Computed values

DFT (PBEsol) gives tetragonal (P42/nmc) Hf0.5Zr0.5O2:Y,F with Y at a cation-site fraction of 12.5% and F at an anion-site fraction of 6.25% (fully relaxed, single Hf14Zr14Y4O60F4 SQS) (remark: not checked against measurements; the tetragonal cell is distorted, and is tetragonal only on average; the cell is held, and may deform if free; the atoms moved further after the cell was relaxed, which leaves some stress) a one third of the trace of the optical dielectric tensor of 5.04. DFT (PBEsol) gives polar orthorhombic (Pca21) HfO2 with Mg on 3.12% of the cation sites and Nb on 6.25% of the cation sites (fully relaxed, single Hf29Nb2MgO64 SQS) (remark: not checked against measurements) a one third of the trace of the optical dielectric tensor of 5.24.